Calculations on Ca2AlNbO6 (space group P21/c) with r2SCAN meta-GGA yield a density of 4.44 g/cm³, an energy above competing phases of -26 meV/atom and a cohesive energy of 6.41 eV/atom.
With r2SCAN meta-GGA, we obtain for Y₂NbB₄N (space group P6₃/mmc) a density of 5.96 g/cm³, an energy above competing phases of 97 meV/atom, a cohesive energy of 6.52 eV/atom and a states at Fermi level of 0.19 per eV per atom.
Calculations on LiMg₂Mn₂Te₅ (space group C2) with r2SCAN meta-GGA yield a density of 4.16 g/cm³, a cohesive energy of 3.05 eV/atom and a states at Fermi level of 0.36 per eV per atom.
Calculations on U₂Ta₆N₇ (space group Fm-3m) with r2SCAN meta-GGA yield a density of 15.18 g/cm³, an energy above competing phases of 203 meV/atom, a cohesive energy of 7.30 eV/atom and a states at Fermi level of 0.62 per eV per atom.
With r2SCAN+rVV10, we obtain for Ba₄CrSe₅ (space group P4/nmm) a density of 5.05 g/cm³, an energy above competing phases of 24 meV/atom, a cohesive energy of 4.65 eV/atom and a states at Fermi level of 0.02 per eV per atom.
With DFT (PBE), we obtain for Pb2YSbO6 (space group C2/c) a density of 8.04 g/cm³, an energy above competing phases of 12 meV/atom and a cohesive energy of 5.00 eV/atom.
Calculations on koutekite (Cu₅As₂) with r2SCAN meta-GGA yield a density of 8.26 g/cm³, an energy above competing phases of 50 meV/atom, a cohesive energy of 3.55 eV/atom and a states at Fermi level of 0.30 per eV per atom. In experiments on Cu5As2 (koutekite, hexagonal, P63/mmc), the density is 8.38 g/cm³ (calculated from unit cell, X-ray).
With DFT (PBE), we obtain for UMgSn (space group P4/nmm) a density of 8.27 g/cm³, an energy above competing phases of 220 meV/atom, a cohesive energy of 3.56 eV/atom and a states at Fermi level of 1.93 per eV per atom.
With r2SCAN meta-GGA, we obtain for La₂Hf₂N₇ (space group C2/m) a density of 7.06 g/cm³ and a cohesive energy of 6.01 eV/atom.
Calculations on NaBaAs (space group P63/mmc) with DFT (PBE) yield a density of 4.23 g/cm³, an energy above competing phases of 56 meV/atom and a cohesive energy of 2.81 eV/atom.
Calculations on Sc₂MnGa₆ (space group Fm-3m) with DFT (PBE) yield a density of 5.97 g/cm³, an energy above competing phases of 47 meV/atom, a cohesive energy of 3.49 eV/atom and a states at Fermi level of 0.30 per eV per atom.
With DFT (PBE), we obtain for GdRu₄Si₃B (space group P4/nmm) a density of 8.63 g/cm³, an energy above competing phases of 65 meV/atom, a cohesive energy of 6.27 eV/atom and a states at Fermi level of 0.37 per eV per atom.
Calculations on CaFe2O4-type LiFeTiO₄ (space group Pnma) with r2SCAN+U yield a density of 4.09 g/cm³ and an energy above competing phases of 67 meV/atom.
Calculations on Tl₂CdI₂Cl₂ (space group I4/mmm) with r2SCAN meta-GGA yield a density of 5.87 g/cm³, an energy above competing phases of 7 meV/atom and a cohesive energy of 2.50 eV/atom.
Calculations on ZnAl₂Te₄ (space group I-42m) with r2SCAN+rVV10 yield a density of 4.81 g/cm³, an energy above competing phases of 100 meV/atom and a cohesive energy of 3.19 eV/atom. When ZnAl2Te4 (defect chalcopyrite or defect stannite) is measured, the density is 4.91 g/cm³ (298 K).
With r2SCAN meta-GGA, we obtain for Ru₂VGa (space group R-3m) (no spin) a density of 9.99 g/cm³ and a cohesive energy of 5.49 eV/atom.